Computed values

In the lab, AlP (F-43m) shows a formation enthalpy of -164.5 kJ/mol (298 K, relative to white phosphorus). At the rSCAN level, zinc-blende AlP (F-43m) shows an E$_{form}$ of -0.78 eV per atom.
In the lab, HgTe (F-43m) shows a formation enthalpy of -33.9 kJ/mol (298 K). At the PBE+D3 level, wurtzite HgTe (P63mc) (started as wurtzite) shows an E$_{form}$ of -0.07 eV per atom.
At the PET-OMat-S (machine-learned potential) level, CoMnNi (#156) shows an E$_{form}$ of 0.05 eV per atom.
At the SevenNet-0 (machine-learned potential) level, Al$_{2}$CuNi (#123) (remark: doubtful: it relaxed to a cell whose proportions differ from the given one's by over 8%) shows an E$_{form}$ of -0.45 eV per atom.
According to DFT (LDA), Al$_{2}$GaIn$_{4}$P$_{7}$ (#160) (remark: doubtful: it includes the strain energy of another functional's geometry) has an E$_{form}$ of -0.32 eV per atom.
According to DFT (LDA), HfS$_{8}$SnZr$_{2}$ (#82) (remark: doubtful: it includes the strain energy of another functional's geometry) has an E$_{form}$ of -1.38 eV per atom.
According to r²SCAN+rVV10, Tl2PbSnI6 (P4/mmm) has an E$_{form}$ of -0.75 eV per atom.
At the PET-OMat-S (machine-learned potential) level, AuGe$_{2}$PtZn$_{2}$ (#160) shows an E$_{form}$ of -0.25 eV per atom.
At the PET-OMat-S (machine-learned potential) level, CuTa (#12) shows an E$_{form}$ of 0.25 eV per atom.
According to rSCAN, CsAuO (Cmcm) (remark: doubtful: it includes the strain energy of another functional's geometry) has an E$_{form}$ of -0.90 eV per atom.
In the lab, TiAs (P63/mmc) shows a formation enthalpy of -35.8 kcal/mol (298 K). According to MACE-MPA-0 (machine-learned potential), titanium arsenide (TiAs) (#225) has an E$_{form}$ of -0.86 eV per atom.
According to DFT (LDA), LaYAl2O6 (I-42m) (remark: doubtful: it includes the strain energy of another functional's geometry) has an E$_{form}$ of -3.71 eV per atom.
According to DFT-PBE, AsPS$_{4}$ (#82) has an E$_{form}$ of -0.04 eV per atom.
According to DFT-r2SCAN, Ni8GeSi7 (Cm) (remark: doubtful: it includes the strain energy of another functional's geometry) has an E$_{form}$ of -0.44 eV per atom.
At the DFT-PBEsol level, C$_{3}$Ga$_{2}$Hg$_{3}$In (#189) shows an E$_{form}$ of 0.73 eV per atom.
At the SevenNet-l3i5 (machine-learned potential) level, HfO$_{8}$Ti$_{3}$ (#10) shows an E$_{form}$ of -3.12 eV per atom.
At the DFT-r2SCAN level, a 2D sheet of Bi$_{2}$InS$_{6}$Sb shows an E$_{form}$ of -0.44 eV per atom.
At the DFT-PBE level, CeZr$_{3}$ (#221) shows an E$_{form}$ of 0.12 eV per atom.
At the DFT-r2SCAN level, HfO$_{4}$V (#166) (remark: doubtful: it includes the strain energy of another functional's geometry) shows an E$_{form}$ of -3.03 eV per atom.
At the DFT (LDA) level, Ga4PAsSb2 (P3m1) shows an E$_{form}$ of -0.17 eV per atom.
According to DFT-PBE, C$_{4}$Hf$_{3}$Ti (#123) has an E$_{form}$ of -0.94 eV per atom.
According to SevenNet-l3i5 (machine-learned potential), BiCsF$_{4}$ (#166) has an E$_{form}$ of -2.61 eV per atom.
According to DFT-PBE, LiAu (R-3m) has an E$_{form}$ of -0.41 eV per atom.
At the DFT-r2SCAN level, Nb$_{4}$P$_{5}$Ta (#12) shows an E$_{form}$ of -0.67 eV per atom.
At the DFT-PBEsol level, NbNiAl2 (I-4m2) shows an E$_{form}$ of -0.27 eV per atom.
At the DFT (LDA) level, InAl2NAs2 (I-4m2) shows an E$_{form}$ of -0.45 eV per atom.
At the rev-vdW-DF2 level, C$_{5}$Nb$_{2}$Ta$_{3}$ (#12) (remark: doubtful: it includes the strain energy of another functional's geometry) shows an E$_{form}$ of -0.67 eV per atom.
According to PW91, B2 MnAu (Pm-3m) (remark: doubtful: it includes the strain energy of another functional's geometry) has an E$_{form}$ of -0.16 eV per atom.
According to DFT-PBE, Mo3WTe8 (Imm2) (remark: doubtful: it includes the strain energy of another functional's geometry) has an E$_{form}$ of -0.18 eV per atom.
At the DFT-r2SCAN level, N$_{2}$NbTa (#38) (Amm2 order with 58% unlike pairs) (remark: doubtful: it includes the strain energy of another functional's geometry) shows an E$_{form}$ of -1.30 eV per atom.
At the MACE-MPA-0 (machine-learned potential) level, AlC$_{2}$ScZn (#115) shows an E$_{form}$ of 0.23 eV per atom.
At the DFT-PBEsol level, cubic perovskite EuNbO$_{3}$ shows an E$_{form}$ of -2.92 eV per atom.